According to r²SCAN and HSE06, Gd3OsO7 in Amm2, no. 38 has a static relative permittivity of 28. According to r2SCAN, AgCrSnSe4 in Imma (at 600 K) has a size of cubic forces relative to harmonic forces in per cent for classical thermal motion of 27, a % of heat-carrying phonon scattering from 4ph processes of 18 and an off-diagonal contribution to lattice thermal conductivity in percent of 13.